Calculated properties

compound; symmetry; case; method; remark; result
zinc-blende aluminium antimonide; -; Cu substitutional on Al; DD-RSH-CAM; -; "distance between Cu and its nearest neighbor Sb in the -1 charge state 2.56 Å; Cu dopant offset from the lattice site at q = -1 0.01 Å; distance between Cu and its nearest neighbor Sb in the -2 charge state 2.55 Å; Cu dopant offset from the lattice site at q = -2 0.03 Å"
wurtzite ZnO; P63mc; Ba on Zn's site, neutral; PBEsol (partly with r²SCAN force constants) + T-matrix; not checked against measurements; lowest resonant phonon-scattering frequency, sharp or broad, from the scattering phase shifts 1.6 THz
amorphous In-Zn mixed oxide with a molar In-to-Zn ratio of 2:1; -; "Zn atom (bonded to 4 O; to 5 O without the defect; 3.78 Å from the defect) at interstitial H (charge +1; as a hydroxyl; nearest metals Zn at 2.4 Å, Zn at 2.6 Å, In at 2.7 Å, In at 2.9 Å and In at 2.9 Å)"; LAK on r²SCAN geometries; "such values missed their lab check; a learned potential made the glass"; ⁶⁷Zn quadrupole coupling C_Q (eQV_zz/h) -21.2 MHz
Sn diffusion along the coincidence interface between Rh (111) and the O-terminated (0001) face of α-quartz SiO2; -; 13:4 heterointerface supercell, azimuthal angle 13.9°, misfit strain of -1.5% and -1.5% accommodated in SiO2; DFT (r2SCAN); "this method missed its lab check; an idealized interface; metastable, as the host can rebuild around the defect"; segregation energy from the Rh lattice interior, most stable bulk site as reference (negative = stable segregation) -0.92 eV
amorphous In-Ga mixed oxide with a molar In-to-Ga ratio of 1:2; -; "O atom (bonded to 1 In and 2 Ga; 2.90 Å from the defect) at interstitial H (charge -1; as H on metal; nearest metals Ga at 1.5 Å, Ga at 2.8 Å, Ga at 3.0 Å, Ga at 3.3 Å and In at 3.4 Å)"; DFT (r2SCAN); "not checked against measurements; a learned potential made the glass; usually not the lowest form at this charge; without the cell's charged background, about 0.2 eV higher per unit of positive charge; with the core hole its sign may differ"; "O 1s BE shift (initial state only) vs. mean O BE of the defect-free film -0.24 eV; initial-state contribution to the O 1s binding energy shift, referenced to the same atom with no defect present -0.20 eV"
bare Al(111); -; ordered monolayer of the thiol C12H26S (R-SH → RS* + ½ H2, R = dodecyl), 4.84 molecules per nm², 1 per cell; r²SCAN+rVV10 on rev-vdW-DF2 geometries; "this kind of calculation missed its lab check; such changes were mostly too negative; a thicker slab binds a little more weakly"; work-function modification Δϕ due to the coating -0.94 eV
α-quartz SiO2(0001) carrying 9.7 F/nm², where 2.8 O/nm² were each replaced by 2 F; -; 1.44 nm² surface cell; HSE06//r²SCAN+rVV10; -; "E_HOMO of the slab's top half (vs. vacuum level) -10.58 eV; lowest empty level of the top half of the slab, measured from vacuum -1.89 eV"
amorphous In-Zn oxide (In:Zn = 5:1); -; "O atom (bonded to 4 In; 2.95 Å from the defect) at an O vacancy holding two H (charge 0; as two H on metals; the missing O was bonded to 3 In; nearest metals In at 1.8 Å, In at 2.2 Å, In at 2.3 Å, In at 3.1 Å and In at 3.3 Å)"; DFT (r2SCAN); "not checked against measurements; a learned potential made the glass; includes a lasting rearrangement of the glass; with the core hole its sign may differ"; "O 1s BE shift (initial state only) vs. mean O BE of the defect-free film 0.19 eV; initial-state contribution to the O 1s binding energy shift, referenced to the same atom with no defect present 0.03 eV"